Formula; System; Method; Remark; Al 2p3/2 chemical shift referenced to the substrate's own Al 2p3/2 line [eV]
amorphous Al2O3 with 7.2 F per nm²; "surface Al atom (bonded to 4 O and F, and to F of the adsorbate; 1.8 Å below the adsorbate-free surface's top heavy atom) beside intact adsorbed NF3, coverage 0.90 per nm²"; HSE06 ΔSCF on r²SCAN+rVV10 geometries; "its lab check passed, but had no case like this; one small patch, and a learned potential made the glass; the surface is metastable, as it has a lower form; partly dissociated, with a bond stretched by over 18%; at best metastable, as a reacted form is lower"; 0.89